We ran HSE06 ΔSCF on r²SCAN+rVV10 geometries on a Cl atom (in Cl3Si; bonded to Si; one of 2 alike) of the adsorbed product of the step SiCl4 → SiCl3* + Cl* on clean (-111)-oriented monoclinic HfO2 surface (coverage 0.76 per nm²) (remark: its lab check passed, but had no case like this; the product may have lower forms) and found that its Cl 2p3/2 binding energy (referenced to the vacuum level of the adsorbate-free surface, calibrated to one measured line) is 205.65 eV.
We ran RPBE ΔSCF on r²SCAN+rVV10 geometries on a Cl atom (bonded to 3 Ir of the surface) of reacted MoOCl4 (split into Cl3MoO (on Ir and O) and Cl (on Ir)) on (2×2) phase of fcc-site O on Ir(111) at 1/4 ML coverage (coverage 0.98 per nm²) (remark: its lab check passed, but had no case like this; other products may be lower) and found that its Cl 2p3/2 BE (vs. E_F, one-point calibration to experiment) is 198.61 eV.
When a Cl atom (bonded to Ta, and to Co of the surface; one of 2 alike) of intact adsorbed TaCl5 on uncovered (0001) face of cobalt (coverage 1.19 per nm²) is calculated with r²SCAN ΔSCF on r²SCAN+rVV10 geometries (remark: its lab check passed, but had no case like this), the Cl 2p3/2 BE (vs. E_F, one-point calibration to experiment) is 198.77 eV.